Computed values

We ran one-shot HSE06 on r2SCAN+rVV10 orbitals and geometries on a freestanding (011)-oriented Hf0.5Zr0.5O2 thin film 8 cation layers thick, cut from the ferroelectric orthorhombic Pca2_1 phase (polarization along c, alternating Hf and Zr planes, 3 O replaced by NH per 37 Å² cell on each surface) (remark: not checked against measurements; it may have no barrier to the lower form; sensitive to the arrangement of H; only metastable; the k-mesh can miss a band edge) and found that its electron affinity (from the bulk band edge, polarization's positive face) is -0.06 eV and its electron affinity (from the bulk band edge, polarization's negative face) is 0.70 eV.